Q: What does N12 give for AgZn5 [Cmmm] (+1.2% biaxial strain in the (001) plane)?
A: The computed band gap is 0.0 eV.